Calculations on the band of the symmetric N-C stretch of CH3 bonded to N (mixed with the rock of CH3 bonded to N; Si-N stretch of N bonded to two C and Si; the higher in wavenumber of 2 such; one mode per cell) at the reacting site after the step O-SiMe3* + SiH(NMe2)3 → O-SiH(NMe2)2* + SiMe3(NMe2) (earlier: SiMe3(NMe2) binds at O-H and loses NMe2 as HNMe2) on SiO2(101) (α-cristobalite, 4.9 single silanols/nm²) (1.6 nm² cell) with rev-vdW-DF2 (remark: the product may have lower forms) yield an average length of the stretching bonds of 1.457 Å.